DFT results

With r²SCAN shifted to the HSE06 gap, we obtain for Ir$_{2}$Cd$_{3}$H$_{12}$ (P1, #1) a RI at 589 nm (vibration direction 50° from b) of 2.26, a refractive index at 589 nm at 36° to the c axis of 2.29 and an index of refraction at 18° to the a-axis for a wavelength of 589 nm of 2.32.
Calculations on calcium metagermanate perovskite (Pnma, #62) with r²SCAN shifted to the HSE06 gap yield an a-axis refractive index at 589 nm of 1.98, a n (E ∥ b, λ = 589 nm) of 1.98 and a refractive index for 589 nm light polarised parallel to the c-axis of 1.99.
Calculations on Ba$_{2}$InAsTe$_{5}$ (Cmc2$_{1}$, #36) with r²SCAN shifted to the HSE06 gap with spin–orbit coupling yield an a-axis refractive index at 589 nm of 4.49, a n (E ∥ b, λ = 589 nm) of 3.37 and a refractive index for 589 nm light polarised parallel to the c-axis of 3.97.
Calculations on Li$_{2}$Cu$_{2}$PoO$_{6}$ (C2/m, #12) with r²SCAN shifted to the HSE06 gap yield a n (λ = 589 nm, E nearly ⊥ ab) of 2.10, an index of refraction at 8° to the a-axis for a wavelength of 589 nm of 2.21 and a n (E ∥ b, λ = 589 nm) of 2.61.